DFT results

Within r2SCAN-D4//ωB97X-D3(BJ), the gas-phase DEA reaction TeS2 + e⁻ → TeS⁻ + S (remark: not checked against measurements) is found to have a 0 K thermochemical threshold energy of 0.76 eV. Within PBE0-D3(BJ)//ωB97X-D3(BJ), the gas-phase dissociative ionization e⁻ + TaCpCl4 → TaCl4⁺ + Cp + 2 e⁻ (remark: not checked against measurements) is found to have a 0 K thermochemical threshold energy of 10.03 eV.